DFT results

## Al6PAs3Sb2 (space group Pm)
AM05 results
formation energy: -0.28 eV/atom